Computed values

Task: estimate the a learned potential, harmonic, on a structure that the potential relaxed and DFT didn't result for VTaO<sub>5</sub> (space group Pnma, #62) (element: V).
Answer: frequency of the softest zone-centre optic mode with a machine-learning interatomic potential (negative when imaginary) -36 cm-1, highest zone-centre mode wavenumber from an ML force field neglecting LO/TO splitting 1088 cm-1, phonon ω<sub>min</sub> over cell-doubling q (ML potential, < 0 if imaginary) -39 cm-1, largest imaginary phonon frequency from a machine-learning potential (given as negative, 0 if none) -39 cm-1 and highest phonon frequency from a machine-learned interatomic potential 1089 cm-1